r2SCAN run on CaH(NH2) in I41md finished: ΔHf = -0.6 eV/atom
r2SCAN run on tetragonal EuV2Os4Si2 in I4/mmm, tetragonal finished: net magnetization = 0.0 μB per atom
r2SCAN run on tetragonal Tl4CdF6 in I4/mmm, tetragonal finished: electronic part of the relative permittivity at the r²SCAN level = 3.83
r2SCAN run on cubic GdScAl2 in Fm-3m, cubic finished: ΔHf = -0.4 eV/atom
r2SCAN run on LiCaCuF6 in R-3 finished: computed electronic band gap = 2.1 eV
PBE run on Lu2MnGa6 in Fm-3m finished: maximum magnetic moment on an individual atom = 2.30 Bohr magnetons, μ_0M_s = 0.16 T, absolute DOS spin polarization at EF = 2 %, energy gain of the FM state over the most stable alternative spin configuration = 103 meV per magnetic atom
r2SCAN run on cubic BaSrHfZrO6 in F-43m, cubic finished: ρ_calc = 6.80 g cm⁻³, energy above the convex hull of competing phases = 26 meV per atom, atomisation energy per atom = 6.89 eV/atom
rev-vdW-DF2 run on orthorhombic GeBrCl in Cmc2_1, orthorhombic finished: computed lowest direct bandgap = 2.29 eV